DFT results

RPBE//r2SCAN+rVV10 run on (101) face of α-cristobalite (SiO2) bearing 4.9 single silanols (≡Si–OH) per square nanometre, reaction Al-O-H* + Zr(NMe2)4 → Al-O-Zr(NMe2)3* + HNMe2 (next cycle's ligand exchange; following O-H* + AlMe3 → O-AlMe2* + CH4 and then O-AlMe2* + H2O → O-AlMe(OH)* + CH4 and then O-AlMe(OH)* + H2O → O-Al(OH)2* + CH4; the grafted Al is bonded to one O and one OH of the surface), lateral cell size 1.63 nm² (remark: not checked against measurements; other bonds change too; the starting surface has a lower form) finished: ΔE_rxn (separated reactants → separated products) = -0.32 eV, reaction energy from isolated reactants to adsorbed products (before desorption) = -1.07 eV, energy required to desorb the gaseous product = 0.75 eV
rev-vdW-DF2 run on decomposition of surface-bound CH3CH2I to surface-bound C2H5 and I on Rh(111) with 6.0 coadsorbed Cl atoms per nm², lateral cell area: 1.01 nm² (remark: not checked against measurements) finished: reaction energy with each species adsorbed separately = -0.74 eV
optB88-vdW//rev-vdW-DF2 run on reaction Al(CH3)* + H* → Al* + CH4* on Al-terminated D023-ZrAl3(110) (remark: this method puts whole depositions too far uphill) finished: reaction energy with each species adsorbed separately = 0.01 eV
HSE06-D3(BJ)//r2SCAN+rVV10 run on otherwise H-covered Ge(001)-2×1, reaction F* + H* → HF(g) (recombinative desorption) at the two atoms of one dimer (Ge-F and Sn-H), 2.56 nm² cell (remark: not checked against measurements) finished: net reaction energy to the desorbed, separated products = 1.23 eV, E_rxn, adsorbed final state, no desorption = 1.01 eV, ΔE_des of the gaseous product = 0.22 eV
optB88-vdW//rev-vdW-DF2 run on the reaction SiH2I2* → SiHI2* + H* on Si-terminated IrSi(011) (axes b < a < c) precovered with 7.6 Si per nm², 1.57 nm² cell (remark: not checked against measurements) finished: reaction energy with each species adsorbed separately = -2.20 eV
rev-vdW-DF2 run on conversion of surface-bound cyclo[C(CH3)(SiH)CHCHCHCH] to surface-bound cyclo[C(CH3)(Si)CHCHCHCH] and one hydrogen adatom on the scandium/silicon-terminated (010) face of ScSi (cell edges c < a < b) (remark: not checked against measurements) finished: reaction energy with each species adsorbed separately = -0.13 eV
optB88-vdW//rev-vdW-DF2 run on NiCl2* → NiCl* + Cl* on Al/Ni-terminated NiAl(110) with 3.2 preadsorbed CH3CH(CH2)CH3 per nm², lateral cell area: 0.94 nm² (remark: this method puts whole depositions too far uphill; it may split as it lands) finished: reaction energy with each species adsorbed separately = -0.24 eV
RPBE//rev-vdW-DF2 run on the reaction Si3H8* → SiH3SiHSiH3* + H* on Ni/Si-terminated NiSi(111) precovered with 1.7 CH2CHCH2 per nm², 1.16 nm² cell (remark: not checked against measurements) finished: reaction energy with each species adsorbed separately = -1.22 eV
r2SCAN+rVV10//rev-vdW-DF2 run on surface step MoF6* + SiH3* → MoF5* + SiH3F* on the silicon-terminated (110) face of Mo5Si3 (remark: this method puts whole depositions too far uphill) finished: reaction energy with each species adsorbed separately = -1.10 eV
r2SCAN+rVV10//rev-vdW-DF2 run on dissociation of adsorbed AlHF2 into adsorbed AlF2 and H on the Al/Ru-terminated RuAl(110) surface (remark: this method puts whole depositions too far uphill; the slab's lower magnetic state isn't used) finished: reaction energy with each species adsorbed separately = 0.16 eV
HSE06-D3(BJ)//r2SCAN+rVV10 run on amorphous Al2O3 with 7.2 F per nm², etch step HCl(g) → Cl (on 1 Al) + H (on 1 O), with the surface's O-Al and O-Al parted (HCl splitting its H-Cl bond, starting over Al and O), 1.11 nm² cell (remark: not checked against measurements; a surface atom is also pulled from its site; one patch of a glass that a learned potential made; the surface is metastable, as it has a lower form) finished: energy of the product state with respect to the non-interacting reactants = -1.14 eV
RPBE//rev-vdW-DF2 run on CH3OH* dissociation into CH3O* + H* on the Mo(321) surface at an acac coverage of 1.8 nm⁻², 1.67 nm² cell, acac: acetylacetonate (remark: not checked against measurements; the layer has a lower arrangement that the search missed) finished: reaction energy with each species adsorbed separately = -1.32 eV
r2SCAN+rVV10//rev-vdW-DF2 run on formation of Hhfac* and HCOO* from hfac* and HCOOH* on Ir(100), Hhfac: hexafluoroacetylacetone (enol), hfac: hexafluoroacetylacetonate (remark: not checked against measurements) finished: reaction energy with each species adsorbed separately = -0.75 eV
r2SCAN on r2SCAN+rVV10 geometries run on amorphous Ta3N5 network, reaction Ta-N + HCl → Ta-Cl + H-N of one molecule with one Ta-N bond, one representative scissile bond (2.06 Å), attacked Ta centre bound to 5 N, leaving-group N bound to 4 Ta at 100°, 112° and 134° to the scissile bond (remark: the same calculation in r2SCAN+rVV10 missed its lab check on reaction energies; a learned potential made the glass; other bonds change too; the search is unsure in glasses with a metal; the molecule splits at another bond first; the attacked bond doesn't fully break) finished: reaction energy relative to the gas-phase molecule and the pristine glass (negative = exothermic) = 2.31 eV
rev-vdW-DF2 run on cyclo[C(CH3)(SiH2)CHCHCHCH]* → (MeCp)* + SiH2* on the Si-terminated HfSi(210) surface (axes b < c < a) (remark: not checked against measurements) finished: reaction energy with each species adsorbed separately = -0.83 eV
HSE06-D3(BJ)//r2SCAN+rVV10 run on hydrogen-covered silicon (110) surface, reaction H* + H* → H2(g) (recombinative desorption) at two top atoms that face each other across a trough (Si-H and Si-H), lateral cell area of 1.25 nm² (remark: not checked against measurements) finished: net reaction energy to the desorbed, separated products = 2.32 eV, E_rxn, adsorbed final state, no desorption = 2.27 eV, ΔE_des of the gaseous product = 0.05 eV
r2SCAN+rVV10//rev-vdW-DF2 run on the reaction Si3H8* → SiH3SiH2* + SiH3* on Si-terminated MnP-type RhSi(011) (axes b < a < c) precovered with 4.4 CH2CHCH2 per nm², 1.58 nm² cell (remark: not checked against measurements; the layer rearranges into a higher form than its reference, and a lower one may exist) finished: reaction energy with each species adsorbed separately = -1.63 eV
RPBE//r2SCAN+rVV10 run on hydroxylated m-ZrO2(-111) with 4.5 bridging OH per nm², reaction O-H* + Ti(OiPr)4 → O-Ti(OiPr)3* + iPrOH (first ligand exchange), lateral cell size 1.33 nm² (remark: not checked against measurements) finished: ΔE_rxn (separated reactants → separated products) = -0.52 eV, reaction energy from separated reactants to separated products at the most favorable site found = -0.62 eV, reaction energy from isolated reactants to adsorbed products (before desorption) = 0.77 eV, energy required to desorb the gaseous product = -1.28 eV
RPBE//rev-vdW-DF2 run on reaction Al(C2H5)(EtCp)* → Al(EtCp)* + C2H5* on Al-terminated Ni2Al3(10-11) (remark: this method puts whole depositions too far uphill; an adsorbate's ring lies on the surface, and has nearly left its metal) finished: reaction energy with each species adsorbed separately = -0.60 eV
HSE06-D3(BJ)//r2SCAN+rVV10 with a ωB97M-V cluster correction run on β-Si3N4(0001) with 6.0 F and 6.0 NH per nm², etch step (*N)2SiF2 + H2O(g) → (*N)SiF2(OH) + *NH (H2O breaking the Si-N back bond; once the site has reacted with 1 HF; the site also has a dative bond to *NH2), 1.50 nm² cell (remark: not checked against measurements; other bonds change too) finished: energy of the product state with respect to the non-interacting reactants = -1.09 eV
optB88-vdW//rev-vdW-DF2 run on reaction cyclo[CCCHCHCHCH]* → CHCHCHCCCH* on Si-terminated hexagonal MoSi2(10-11) (remark: not checked against measurements) finished: reaction energy with each species adsorbed separately = 0.70 eV
RPBE//rev-vdW-DF2 run on reaction Hf(MeCp)(NH)* → Hf(MeCp)N* + H* on Hf/N-terminated HfN(100) (remark: this method puts whole depositions too far uphill) finished: reaction energy with each species adsorbed separately = 0.49 eV
RPBE//rev-vdW-DF2 run on reaction Al(iPr-amd)Cl* → Al(iPr-amd)* + Cl* on Al/Cu-terminated η2-CuAl(001) (axes b < c < a), iPr-amd: N,N'-diisopropylacetamidinate (remark: this method puts whole depositions too far uphill) finished: reaction energy with each species adsorbed separately = 0.21 eV
ωB97M-V//r2SCAN+rVV10 run on GaSb (110) surface, no adsorbates, etch step (*F)(*SbH)GaF2 → the surface without it + GaF3(g) (GaF3 leaving; once the site has reacted with 3 HF), A = 1.58 nm² per surface cell (remark: not checked against measurements) finished: energy change of reaction through to fully separated products = 1.63 eV
rev-vdW-DF2 run on reaction Ti(N(CH3)2)2(NH3)(Cp)* → Ti(HN(CH3)2)(N(CH3)2)(NH2)(Cp)* on N/Ti-terminated TiN(100) (remark: this method puts whole depositions too far uphill) finished: reaction energy with each species adsorbed separately = -0.12 eV
r2SCAN+rVV10 run on hydroxylated hexagonal La2O3(0001) with a surface OH concentration of 10.0 × 10¹⁴ cm⁻², reaction O-TaCl4* + H2O → O-TaCl3(OH)* + HCl (co-reactant's ligand exchange; following O-H* + TaCl5 → O-TaCl4* + HCl; the grafted Ta is bonded to two O of the surface; one surface proton has also moved), lateral cell area of 1.20 nm² (remark: not checked against measurements) finished: ΔE_rxn from the separated reactants to the separated products = 0.27 eV, reaction energy at the most stable site found, from separated reactants to separated products = 0.17 eV, reaction energy from separated reactants to adsorbed products, before desorption = -0.20 eV, ΔE_des of the gaseous product = 0.47 eV
r2SCAN on r2SCAN+rVV10 geometries run on amorphous InGaZnO4 network, reaction Ga-O + H2O → Ga-OH + H-O of one molecule with one Ga-O bond, arithmetic mean across 3 typical bonds (remark: the same calculation in r2SCAN+rVV10 missed its lab check on reaction energies; a learned potential made the glass; the search is unsure in glasses with a metal; many such bonds gave no path; at some sites the attacked bond doesn't fully break; at some sites it includes a lasting rearrangement of the glass) finished: reaction energy relative to the gas-phase molecule and the pristine glass (negative = exothermic) = 0.76 eV
HSE06-D3(BJ)//r2SCAN+rVV10 run on ZnF2(110) + 1 ZnF2 unit, ligand transfer F* + SiHCl(CH3)2 → Cl* + SiHF(CH3)2, which hands Cl to the added Zn atom (originally bonded to 5 F), A = 1.65 nm² per surface cell (remark: not checked against measurements; the product has a lower form) finished: ΔEr from the lowest-energy bound state found to the separated products = 1.19 eV
RPBE//r2SCAN+rVV10 run on hydroxylated wurtzite ZnO(0001), OH_br density = 5.6 nm⁻² (br = bridging), reaction O-H* + Sn(tBu)(NMe2)3 → O-Sn(tBu)(NMe2)2* + HNMe2 (first ligand exchange), lateral cell area of 1.08 nm² (remark: not checked against measurements; the polar slab has an unscreened field) finished: reaction energy at the most stable site found, from separated reactants to separated products = 0.06 eV
PBE0-D3(BJ) on r2SCAN+rVV10 geometries run on H-containing amorphous SiOCN (11 at.% H, simulated as Si40O40N18C10H14), reaction Si-C + HCl → Si-Cl + H-C of one molecule with one Si-C bond, at one 1.98 Å bond picked for a low product, with the attacked Si bonded to 2 O, 1 N and 1 C, and the leaving C to 2 H and 2 Si at angles of 97°, 109° and 140° to the bond (remark: the same calculation in r2SCAN+rVV10 missed its lab check on reaction energies; the glass is a bond-switching model) finished: reaction energy relative to the gas-phase molecule and the pristine glass (negative = exothermic) = -2.92 eV
PBE0-D3(BJ) on r2SCAN+rVV10 geometries run on amorphous La2Hf2O7 network, reaction La-O + NH3 → La-NH2 + H-O of one molecule with one La-O bond, one 2.41 Å site chosen for low transition-state and product energies, attacked La having 6 O nearest neighbours, leaving O having 1 Hf and 2 La, at angles of 86° and 117° to the bond (remark: the same calculation in r2SCAN+rVV10 missed its lab check on reaction energies; a learned potential made the glass; other bonds change too; the search is unsure in glasses with a metal; the energy may include a settling of the glass) finished: reaction energy relative to the gas-phase molecule and the pristine glass (negative = exothermic) = -0.28 eV
RPBE//rev-vdW-DF2 run on reaction Zr(cyclo[C(CH2)CHCHCHCH])(CH3O)(MeCp)(CH3)* → Zr(CH3O)(MeCp)(CH3)* + cyclo[C(CH2)CHCHCHCH]* on Si-terminated ZrSi2(021) (axes c < a < b) (remark: this method puts whole depositions too far uphill) finished: reaction energy with each species adsorbed separately = 0.06 eV